Computed values

Task: estimate the r²SCAN+rVV10 result for BaSrMo2O8 in Pm (remark: doubtful: it includes the strain energy of another functional's geometry).
Answer: alloy formation enthalpy from the P21/m parent compounds BaMoO4 and SrMoO4 11.54 meV atom⁻¹